DFT results

* ZrSSe [#186]: RPBE (remark: doubtful) density of electronic states g(E) within roughly 0.2 eV on either side of the Fermi level 0.151 states/eV per atom
* Pt2Si (diplatinum silicide) [#139], (101) slab, slab thickness = 16.4 Å: rev-vdW-DF2 density of electronic states g(E) within roughly 0.2 eV on either side of the Fermi level 0.299 states/eV per atom
* epsilon-Cu3Sn [Pmmn], (100) surface, 6.4 Å film: GGA-PBEsol density of electronic states g(E) within roughly 0.2 eV on either side of the Fermi level 0.385 states/eV per atom
* CoAuIn4 [#166], (11-20) slab, slab thickness = 9.1 Å: r2SCAN meta-GGA density of electronic states g(E) within roughly 0.2 eV on either side of the Fermi level 0.627 states/eV per atom
* YTiGe [P4/nmm], (100) surface, 6.0 Å film: GGA-PBEsol density of electronic states g(E) within roughly 0.2 eV on either side of the Fermi level 1.468 states/eV per atom
* delafossite PtCoO2, (11-20) slab, slab thickness = 4.3 Å: GGA-PBE density of electronic states g(E) within roughly 0.2 eV on either side of the Fermi level 0.901 states/eV per atom
* NiCdZnSn [#156], (11-20) slab, slab thickness = 6.3 Å: GGA-PBEsol (remark: doubtful) density of electronic states g(E) within roughly 0.2 eV on either side of the Fermi level 0.574 states/eV per atom
* CuSe2 [Pnnm], (100) surface, 15.0 Å film: rVV10 density of electronic states g(E) within roughly 0.2 eV on either side of the Fermi level 0.449 states/eV per atom
* Cu3Au-type TiPt3, (111) slab, slab thickness = 4.5 Å: DFT-LDA density of electronic states g(E) within roughly 0.2 eV on either side of the Fermi level 1.137 states/eV per atom
* HfPtS2Te2 [#6]: GGA-PBEsol density of electronic states g(E) within roughly 0.2 eV on either side of the Fermi level 0.185 states/eV per atom
* L10 AuAg [#123], (110) slab, slab thickness = 12.3 Å: GGA-PBE density of electronic states g(E) within roughly 0.2 eV on either side of the Fermi level 0.304 states/eV per atom
* NaGa4, (100)-oriented slab, thickness ~8 Å, Al replacing the outermost Ga atoms: GGA-PBEsol (remark: doubtful) density of electronic states g(E) within roughly 0.2 eV on either side of the Fermi level 0.417 states/eV per atom
* AuTlSe2 [#119], (100) slab, slab thickness = 5.5 Å: r2SCAN meta-GGA density of electronic states g(E) within roughly 0.2 eV on either side of the Fermi level 0.709 states/eV per atom
* FeCoNi [#44], (100) slab, slab thickness = 3.7 Å: GGA-PBE density of electronic states g(E) within roughly 0.2 eV on either side of the Fermi level 1.340 states/eV per atom, max. atomic spin moment m_s 2.919 μB
* PtNiAl2 [I4/mmm]: r2SCAN meta-GGA density of electronic states g(E) within roughly 0.2 eV on either side of the Fermi level 0.397 states/eV per atom
* LaAc3, (111) film, about 9 Å thick, with Ag for the outermost Ac: GGA-PBEsol density of electronic states g(E) within roughly 0.2 eV on either side of the Fermi level 1.441 states/eV per atom